Simulation summary

GW (G₀W₀@r2SCAN) run on Sb4O2S2TeSe [Cm], +1% uniaxial strain along [010] finished: calculated minimum direct band gap = 1.349 eV
DFT (PBEsol) run on tetragonal Fe₂PdPt [P4/mmm] finished: longitudinal wave speed c_L in a polycrystal = 5.186 km/s, v_t (polycrystal) = 2.771 km/s, Debye temperature Θ_D from the average sound velocity = 388.9 K
rev-vdW-DF2 run on rhombohedral Al₃LaPt₄ [R3̄m], (112̄0) plane strained biaxially by +1.5% finished: density of states within about 0.2 eV of the Fermi energy = 0.276 states/eV per atom
SG4 run on monoclinic Pb₄SeSnTe₄ [C2/m], +2% uniaxial deformation along [001] finished: average volume per atom = 31.7 Å³ per atom
PET-OMat-S (machine-learned potential) run on monoclinic Al₂Ga₃N₄P [Cm] finished: min. optical phonon freq. at Γ (imag. as negative) = 99.99 1/cm
HLE17 run on tetragonal KNa₂O₄P [I4̄2m] finished: calculated minimum direct band gap = 6.238 eV
PET-OMat-S (machine-learned potential) run on ZrTaFe2 [P4/mmm] (remark: without LO-TO splitting) finished: highest-frequency Γ mode without LO–TO splitting = 228 1/cm
PET-OMAD-S (machine-learned potential) run on tetragonal ordered Sc₀.₅Al₀.₅N [P4/nmm], under 1.5 GPa pressure (remark: without LO-TO splitting) finished: highest-frequency Γ mode without LO–TO splitting = 770 1/cm
PET-OMat-S (machine-learned potential) run on orthorhombic AlV₂Zn₅ [C222] finished: E_f = 0.07 eV/atom
r2SCAN+rVV10 run on hexagonal Mo₂NbSe₂Te₄ [P6̄m2] finished: crystallographic density D_x = 6.961 g cm⁻³, average nearest-neighbor distance = 2.681 Å, unit cell dimension a = 3.513 Å, c lattice constant = 21.28 Å, average of the 6 shortest interatomic distances from the Nb site = 2.612 Å
PET-MAD-S 1.6 (machine-learned potential) run on triclinic P₄RuSn₄ [P1] finished: Hill-averaged shear modulus G_H = 51.67 GPa, E_VRH = 129.4 GPa, highest Γ-point phonon frequency of the simulation cell = 380.0 1/cm, polycrystalline Poisson's ratio ν (Hill average) = 0.252, longitudinal wave speed c_L in a polycrystal = 5.175 km/s, v_t (polycrystal) = 2.980 km/s
rVV10 run on tetragonal Co₂FeNPd [P4/mmm] finished: E_f = -0.04 eV/atom
optB88-vdW run on orthorhombic Mo₃Nb₂Ta [Cmm2] finished: density of states within about 0.2 eV of the Fermi energy = 0.718 states/eV per atom
r2SCAN+rVV10 run on orthorhombic GaTa [Cmmm] finished: average band velocity magnitude at E_F = 5.955 10⁵ m/s
DFT (PBEsol) run on tetragonal BaCdSr₂ [P4mm] finished: compression modulus = 16 GPa
r2SCAN+rVV10 run on hexagonal CSi [P6̄m2], under 2 GPa pressure finished: unit cell dimension a = 3.071 Å, c lattice constant = 6.479 Å, crystallographic density D_x = 2.516 g cm⁻³, average nearest-neighbor distance = 1.773 Å, minimum first-shell distance around Si = 1.773 Å, d_max from Si to its first coordination shell = 1.773 Å [experiment: CSi (α, P63mc) at ambient pressure: density = 3.2 g/cm³ (ceramic, sintered)]